DFT results

PBE gives Si_In in orthorhombic indium tantalum oxide InTaO4 [Cmmm, No. 65] (doped at 1 in 4, biaxially strained by +2% in the (100) plane (tetragonal {110})) a total spin moment per cell of 0.981 Bohr magnetons and a largest atomic spin magnetic moment of 0.344 Bohr magnetons.
TPSS predicts that In_Pd in rhombohedral Pd-Ni compound PdNi [R-3m, No. 166] (x_In = 25%) (remark: doubtful) has a total spin moment per cell of 2.449 Bohr magnetons.
r2SCAN predicts that V_Cd^0 in trigonal magnesium cadmium zinc oxide Mg2CdZnO4 [P3m1, No. 156] (32 atoms/cell) has a total spin moment per cell of 2 Bohr magnetons and a largest atomic spin magnetic moment of 0.468 Bohr magnetons.
WC predicts that Cd_Al in rhombohedral scandium lanthanum aluminum oxide Sc2LaAlO6 [R3, No. 146] (1 out of 4) (remark: doubtful: a missing or small moment may come from starting with too little spin, or none) has a total spin moment per cell of 0.000 Bohr magnetons and a largest atomic spin magnetic moment of 0.000 Bohr magnetons.
PBEsol gives V_Al^0 (site 2 of 5) in monoclinic lithium copper aluminum oxide LiCuAl10O16 [P2/m, No. 10] (28 atoms/cell) a total spin moment per cell of 3 Bohr magnetons and a largest atomic spin magnetic moment of 0.916 Bohr magnetons.
PBEsol predicts that V_As^0 in tetragonal sodium manganese arsenide NaMnAs [P4/nmm, No. 129] (24 atoms/cell) (remark: doubtful) has a total spin moment per cell of 0.007 Bohr magnetons and a largest atomic spin magnetic moment of 3.393 Bohr magnetons.
mBJ gives F substituting for O (next to 1 Sn) in Pb2TiSnO6 [I4mm] (16.7% F) a total spin moment per cell of 1 Bohr magnetons and a largest atomic spin magnetic moment of 0.382 Bohr magnetons.
PBE predicts that a neutral As vacancy (next to 4 In) in In5GaP4As2 [P1] (24-atom cell) (remark: doubtful) has a total spin moment per cell of 0.174 Bohr magnetons and a largest atomic spin magnetic moment of 0.014 Bohr magnetons.